Simulation summary

RPBE//rev-vdW-DF2 predicts that SiI2N(CH3)2(ads) → N(CH3)2(ads) + SiI2(ads) on TaSi2(10-12) with Si termination (remark: not checked against measurements) has a ΔE_rxn (species adsorbed separately) of 0.09 eV.
r2SCAN+rVV10//rev-vdW-DF2 predicts that the reaction Me-amd* + N2H4* → HMe-amd* + NH2NH* on Rh(111) (HMe-amd: N,N'-dimethylacetamidine, Me-amd: N,N'-dimethylacetamidinate) (remark: not checked against measurements; the slab's lower magnetic state isn't used) has a ΔE_rxn (species adsorbed separately) of -0.43 eV.
r2SCAN+rVV10//rev-vdW-DF2 predicts that CH3C(O)2CHC(CH3)O(a) → CH3C(O)2CHC(CH2)O(a) + H(a) on the Ru(10-11) facet (remark: not checked against measurements) has a ΔE_rxn (species adsorbed separately) of -0.60 eV.
RPBE//r2SCAN+rVV10 gives the reaction N-SiH(NMe2)2* + H → N-Si(NMe2)2* + H2 (hydrogen abstraction by a radical; following N-H* + SiH(NMe2)3 → N-SiH(NMe2)2* + HNMe2; the grafted Si is bonded to one NH of the surface) on NH2/NH-terminated β-Si3N4(0001) (6.0 NH2 nm⁻², 6.0 NH nm⁻²) (A = 1.50 nm² per surface cell) (remark: not checked against measurements) an energy of the separated products relative to the separated reactants of -0.72 eV, an E(separated products, best site found) − E(separated reactants) of -0.73 eV, an energy of the adsorbed products relative to the separated reactants, before desorption of -0.71 eV and a desorption energy of the gas-phase product of -0.01 eV.
RPBE//rev-vdW-DF2 predicts that the reaction MoBr4* + Si* → MoBr3* + SiBr* on Mo/Si-terminated tetragonal MoSi2(110) (remark: this method puts whole depositions too far uphill) has a ΔE_rxn (species adsorbed separately) of 0.62 eV.
r2SCAN+rVV10 gives the reaction Si-O + H2O → Si-OH + H-O of one molecule with one Si-O bond in fluorosilicate glass (SiOF) with 7% F (modelled as Si36F8O68) (at one 1.62 Å bond picked for a low transition state, with the attacked Si bonded to 1 F and 3 O, and the leaving O to 2 Si at an angle of 135° to the bond) (remark: this method missed its lab check on reaction energies; the glass is a bond-switching model) a product-state energy with the free molecule plus empty glass as the zero of energy (negative = more stable) of -0.40 eV.
RPBE//r2SCAN+rVV10 gives the reaction BH3(g) → BH2* + H* (dissociative adsorption; BH2 goes to the Sn atom and H to the Ge atom) at the two atoms of one dimer (bare Ge and bare Sn) on clean germanium (001) surface with a 2×1 reconstruction (A = 2.56 nm² per surface cell) (remark: not checked against measurements) an energy of the product relative to the separated reactants of -0.58 eV.
RPBE//rev-vdW-DF2 gives the dissociation step *MoO(CH2CHCH2) → *MoO + *CH2CHCH2 on O/Mo(110) with 10.7 O atoms per nm² already on the surface (in-plane cell area 1.12 nm²) (remark: this method puts whole depositions too far uphill; the layer rearranges into a higher form than its reference, and a lower one may exist; an adsorbed state may be short-lived; the layer has a lower arrangement that the search missed) a ΔE_rxn (species adsorbed separately) of 0.81 eV.
RPBE//rev-vdW-DF2 predicts that the reaction Ir(C2H4)(CO)3* → Ir(CO)3* + C2H4* on Ir(111) (remark: this method puts whole depositions too far uphill; a ligand is bound by another atom than usual) has a ΔE_rxn (species adsorbed separately) of -0.28 eV.
RPBE//rev-vdW-DF2 gives H2_ad → 2 H_ad on Cu(111) (remark: not checked against measurements) a ΔE_rxn (species adsorbed separately) of -0.19 eV.
HSE06-D3(BJ)//r2SCAN+rVV10 predicts that the reaction SiH3* → SiH* + H2(g) (elimination from an adsorbed fragment; the group's H leaves with one of its own H atoms) at two bonded surface atoms (Ge-SiH3 and Ge-H) on otherwise H-covered Ge(110) (1.36 nm² cell) (remark: not checked against measurements) has a reaction energy to the separated products of 1.98 eV, a ΔE_rxn (adsorbed products, before desorption) of 1.89 eV and a desorption energy of the gas-phase product of 0.09 eV.
r2SCAN+rVV10//rev-vdW-DF2 predicts that the reaction W((CH3)3CN)* + O* → W(CH3C(CH2)(CH3)N)* + OH* on W(110) (remark: this method puts whole depositions too far uphill; a bond is so stretched that an adsorbate may be little more than its pieces; a ligand is bound by another atom than usual) has a ΔE_rxn (species adsorbed separately) of 1.11 eV.
r2SCAN+rVV10 predicts that the reaction [C5H13O2Si]* + Ru(tmm)(CO)3 → [C5H13O2Si]Ru(tmm)(CO)2* + CO (Ru(tmm)(CO)3 = tricarbonyl(trimethylenemethane)ruthenium) at a full inhibitor layer of trimethoxy(propyl)silane (bound by Si(nPr)(OMe)3 + H* → SiC5H13O2* + CH4O; 2.5 per nm²), less one molecule per cell, on amorphous HfO2 surface bearing 6.7 OH groups per nm² (A = 1.19 nm² per cell) (remark: not checked against measurements; one patch of a glass that a learned potential made) has a ΔEr for forming the adsorbed products from the non-interacting reactants of 0.70 eV and a reaction energy between isolated reactants and isolated products of 0.87 eV.
r2SCAN+rVV10 gives the reaction O-H* + MoO2Cl2 → O-MoOCl2(OH)* at a full inhibitor layer of aniline (bound by aniline + OH* → C6H6N* + H2O; 3.9 per nm²), less one molecule per cell, on amorphous Ta2O5 surface bearing 4.7 OH groups per nm² (A = 1.27 nm² per cell) (remark: not checked against measurements; one patch of a glass that a learned potential made; the slab has a lower form) a ΔEr for forming the adsorbed products from the non-interacting reactants of -0.85 eV.
RPBE//r2SCAN+rVV10 gives the etch step F2(g) → 2 F (near the surface, with no covalent bond to it), with none of the surface's bonds parted, where F isn't free, but shares its unpaired electron with O, 2.0 Å away (the first reaction of F2 near the Si-O back bond of (*O)SiF3; once the site has reacted with 2 HF) on α-cristobalite SiO2(101) with 4.9 F per nm² (1.63 nm² cell) (remark: not checked against measurements; its electronic state is in doubt) an E(product) − E(separated reactants) of 1.32 eV.
optB88-vdW//rev-vdW-DF2 predicts that the reaction TaCp(CO)* → Ta(CO)* + (Cp)* on Al-terminated Al3Ta(110) (remark: this method puts whole depositions too far uphill) has a ΔE_rxn (species adsorbed separately) of 1.90 eV.